DFT results

According to r²SCAN, PbPt₆Ta (space group Amm2) has an average DOS within approximately ±0.4 eV of the Fermi level of 0.493 states/eV per atom and a relative energy E_rel (reference: P4/mmm ordering) of 19.97 meV/atom.
According to r²SCAN, CrZr₂Hf₂N₅ (space group Immm) (ferromagnetic (110) sheets with alternating magnetization) (remark: doubtful: this method may have relaxed the cell to another structure than the given one) has an average DOS within approximately ±0.4 eV of the Fermi level of 0.306 states/eV per atom, a near-E_F spin polarization of -1.50 %, a maximum site-projected spin moment of 3.061 Bohr magnetons and a ΔE vs. ferromagnetic start of 172.8 meV per Cr atom.
At the HISS level, Magnéli phase Ti₉O₁₇ (+2% equibiaxial strain in (010)) shows an average DOS within approximately ±0.4 eV of the Fermi level of 0.288 states/eV per atom.
At the r²SCAN level, MoTa₂W₆Nb₃ (space group Immm) (at p = 3 GPa) shows an average DOS within approximately ±0.4 eV of the Fermi level of 0.562 states/eV per atom.
At the GGA-PBEsol level, Pd₃V (space group Fmmm) (+2% (001) biaxial strain, out-of-plane dimension fixed) shows an average DOS within approximately ±0.4 eV of the Fermi level of 0.898 states/eV per atom, a maximum site-projected spin moment of 0.960 Bohr magnetons and an average in-plane stress (tensile positive) of 8.299 GPa.
At the optB88-vdW level, HgCu₂O₃ (space group C2/m) shows an average DOS within approximately ±0.4 eV of the Fermi level of 0.524 states/eV per atom.
According to r2SCAN+SOC, Y₈AsP₃Sb₄ (space group I4/mmm) has an average DOS within approximately ±0.4 eV of the Fermi level of 0.101 states/eV per atom.
At the LAK level, Co₄NbTi₂Ge₄ (space group Immm) shows an average DOS within approximately ±0.4 eV of the Fermi level of 0.628 states/eV per atom.
At the LDA level, Ni8AuCoSn2 (space group P3m1) shows an average DOS within approximately ±0.4 eV of the Fermi level of 1.190 states/eV per atom, a near-E_F spin polarization of -25.39 % and a maximum site-projected spin moment of 1.403 Bohr magnetons.
At the LDA level, CrBaS₂ (space group P4/nmm) (parallel spin alignment) shows an average DOS within approximately ±0.4 eV of the Fermi level of 0.343 states/eV per atom, a near-E_F spin polarization of 17.30 % and a maximum site-projected spin moment of 2.981 Bohr magnetons.
At the r²SCAN level, CrNb₃C₂N₂ (space group P3m1) (FM) shows an average DOS within approximately ±0.4 eV of the Fermi level of 0.379 states/eV per atom, a near-E_F spin polarization of 14.27 % and a maximum site-projected spin moment of 2.215 Bohr magnetons.
According to HSE, Co₂Zr₂HfSc₂ (space group P1) (uniaxial [100] strain of +1%) (remark: doubtful: the average over energy may be far from the value at the Fermi level itself, and can even change the other way) has an average DOS within approximately ±0.4 eV of the Fermi level of 0.826 states/eV per atom.
According to HSE12, Pt₆MnLi₅ (space group Immm) (remark: not the ground state) has an average DOS within approximately ±0.4 eV of the Fermi level of 0.227 states/eV per atom, a near-E_F spin polarization of -2.85 % and a maximum site-projected spin moment of 4.426 Bohr magnetons.
At the AM05 level, Ir5Co (space group Amm2) (spins 90° spiral) shows an average DOS within approximately ±0.4 eV of the Fermi level of 1.281 states/eV per atom and a maximum site-projected spin moment of 1.041 Bohr magnetons.
According to HSE, PbAuAs (space group P2₁3) has an average DOS within approximately ±0.4 eV of the Fermi level of 0.380 states/eV per atom, a G_VRH of 13.38 GPa, an E_Hill of 37.74 GPa, an elastic modulus C11 of 106.7 GPa, an elastic modulus C12 of 51.81 GPa and an elastic modulus C44 of 7.90 GPa.
At the rev-vdW-DF2 level, Hf₄S₅Te₃ (space group P3m1) shows an average DOS within approximately ±0.4 eV of the Fermi level of 0.280 states/eV per atom.
At the r2SCAN+rVV10 level, ReWNb₂S₈ (space group Pm) shows an average DOS within approximately ±0.4 eV of the Fermi level of 0.258 states/eV per atom and a total energy with respect to the Pmm2 configuration with 0% unlike-atom pairs of -106.8 meV/atom.
At the GGA-PBEsol level, CuPd₂Cr (space group Fmmm) (remark: doubtful: it relaxed to a cell whose proportions differ from the given one's by over 8%) shows an average DOS within approximately ±0.4 eV of the Fermi level of 0.796 states/eV per atom and a maximum site-projected spin moment of 2.720 Bohr magnetons.
According to HSE, Ir₇OsNi₂Fe₂ (space group Cmm2) has an average DOS within approximately ±0.4 eV of the Fermi level of 0.552 states/eV per atom, a near-E_F spin polarization of -2.04 % and a maximum site-projected spin moment of 3.599 Bohr magnetons.
According to r²SCAN, V₃NbGe₈ (space group Immm) has an average DOS within approximately ±0.4 eV of the Fermi level of 0.418 states/eV per atom.
According to HSE, MgNi2 (space group Pnma) (on the lattice of MgPd2) has an average DOS within approximately ±0.4 eV of the Fermi level of 0.323 states/eV per atom, a near-E_F spin polarization of -19.96 % and a maximum site-projected spin moment of 1.013 Bohr magnetons.
At the GFN1-xTB (tight binding) level, W₃TaSe₈ (space group Imm2) shows an average DOS within approximately ±0.4 eV of the Fermi level of 0.351 states/eV per atom.
According to r²SCAN, IrLaSbO₆ (space group P3̄1m) has an average DOS within approximately ±0.4 eV of the Fermi level of 0.251 states/eV per atom, a near-E_F spin polarization of -70.22 %, a maximum site-projected spin moment of 0.629 Bohr magnetons and a relative energy E_rel (reference: P312 ordering) of 31.76 meV/atom.
At the r2SCAN+rVV10 level, Pt₃NbS₈ (space group P3̄m1) (+3.6% (0001) biaxial strain, out-of-plane dimension fixed) shows an average DOS within approximately ±0.4 eV of the Fermi level of 0.212 states/eV per atom.
According to LDA, Co₃Sc₂Si (space group P6₃/mmc) has an average DOS within approximately ±0.4 eV of the Fermi level of 0.951 states/eV per atom.
According to HSE, In5GaAs2Sb4 (space group Pm) (+1% uniaxial strain along [010], other dimensions held) (remark: doubtful) has an average DOS within approximately ±0.4 eV of the Fermi level of 0.409 states/eV per atom.
According to r²SCAN, MoWRuO₈ (space group Cm) (+1.5% equibiaxial strain in (100)) has an average DOS within approximately ±0.4 eV of the Fermi level of 0.215 states/eV per atom.
At the mBEEF level, Ni₂RhCr (space group F222) (+2.4% (001) biaxial strain, out-of-plane dimension fixed) shows an average DOS within approximately ±0.4 eV of the Fermi level of 1.006 states/eV per atom, a near-E_F spin polarization of -19.67 % and a maximum site-projected spin moment of 3.123 Bohr magnetons.
According to HSE, TcUC₂ (space group Pnma) (sheared by +1.5% between the [001] and [100] axes) has an average DOS within approximately ±0.4 eV of the Fermi level of 0.657 states/eV per atom, a total energy per atom referenced to zero strain of 0.735 meV/atom and a shear component of the stress tensor of 1.171 GPa.
At the GGA-PBEsol level, Co₃AsO₈ (space group R3̄m) shows an average DOS within approximately ±0.4 eV of the Fermi level of 0.694 states/eV per atom, a near-E_F spin polarization of -60.89 % and a maximum site-projected spin moment of 0.497 Bohr magnetons.
According to r²SCAN, AlCuIrZr (space group P4̄3m) has an average DOS within approximately ±0.4 eV of the Fermi level of 0.536 states/eV per atom and a relative energy E_rel (reference: F4̄3m ordering) of 69.95 meV/atom.
At the rev-vdW-DF2 level, Pt₃HfSe₅Te₃ (space group P3m1) shows an average DOS within approximately ±0.4 eV of the Fermi level of 0.340 states/eV per atom.